[DFT-HSE06] C15H12N4OS (P-1): calculated band gap = 3.6 eV
[DFT-HSE06] ZrVS4 (C2/m, No. 12): calculated band gap = 0.2 eV